DFT results

We ran DFT-r2SCAN on In3O2F5 in No. 62 (T = 600 K) and found that its cutoff frequency for 50% of the phonon heat transport in 100 nm grains is 71 cm⁻¹ and its cutoff frequency for 90% of the phonon heat transport in 100 nm grains is 235 cm⁻¹.
We ran DFT-r2SCAN on K2Mg(SeO3)2 in No. 166 (T = 300 K) and found that its cutoff frequency for 50% of the phonon heat transport in 100 nm grains is 89 cm⁻¹ and its cutoff frequency for 90% of the phonon heat transport in 100 nm grains is 305 cm⁻¹.
When Ca2MnSbO6 in No. 11 (T = 600 K) is calculated with r2SCAN+U, the cutoff frequency for 50% of the phonon heat transport in 100 nm grains is 84 cm⁻¹ and the cutoff frequency for 90% of the phonon heat transport in 100 nm grains is 403 cm⁻¹.
When Ba2LaAsO6 in No. 225 (T = 300 K) is calculated with DFT-r2SCAN, the cutoff frequency for 50% of the phonon heat transport in 100 nm grains is 114 cm⁻¹ and the cutoff frequency for 90% of the phonon heat transport in 100 nm grains is 239 cm⁻¹.
We ran r2SCAN+U on Ca2TaWO6 in No. 14 (T = 600 K) and found that its cutoff frequency for 50% of the phonon heat transport in 100 nm grains is 74 cm⁻¹ and its cutoff frequency for 90% of the phonon heat transport in 100 nm grains is 305 cm⁻¹.
We ran DFT-r2SCAN on Ho2Sn2O7 in No. 227 (T = 300 K) and found that its cutoff frequency for 50% of the phonon heat transport in 100 nm grains is 67 cm⁻¹ and its cutoff frequency for 90% of the phonon heat transport in 100 nm grains is 280 cm⁻¹.
We ran DFT-r2SCAN on MgSiF6 in No. 148 (T = 300 K) and found that its cutoff frequency for 50% of the phonon heat transport in 100 nm grains is 93 cm⁻¹ and its cutoff frequency for 90% of the phonon heat transport in 100 nm grains is 327 cm⁻¹.
We ran r2SCAN+rVV10 on RhPS4 in P-1 (at 600 K) and found that its cutoff frequency for 50% of the phonon heat transport in 100 nm grains is 63 cm⁻¹ and its cutoff frequency for 90% of the phonon heat transport in 100 nm grains is 165 cm⁻¹.